Simulation summary

CaO7Sr2V2 [Amm2, No. 38]
functional: PET-OMAD-S (machine-learned potential)
G_H: 82.22 GPa
VRH-averaged elastic modulus E: 210.7 GPa
highest Gamma-point phonon wavenumber of the calculated cell: 770.9 cm⁻¹
VRH Poisson's ratio: 0.281
longitudinal sound speed in the polycrystalline material: 7.323 km/s
transverse sound velocity v_t of the polycrystalline aggregate: 4.039 km/s

Mo4S3Se3Te2 [Cm, No. 8], neutral Mo vacancy (site 1 of 4), 24 atoms/cell
functional: M06-SX
calculated widest DOS gap near the Fermi level E_F: 0.323 eV
calculated electronic gap between occupied and empty levels: 0.323 eV

Ca3LaO12Ti4 [Pm, No. 6], F on the O site (site 4 of 8), substitution level 1/24
functional: HISS
density of states within about 0.4 eV of the Fermi energy: 0.202 states/eV per atom

CrF6Mg (11-20) [P312, No. 149], 12.0 Å thick film
functional: GGA-PBEsol
density of states within about 0.2 eV of the Fermi energy: 0.740 states/eV per atom
degree of spin polarisation around E_F: 97.56 %
maximum local spin moment: 1.808 μ_B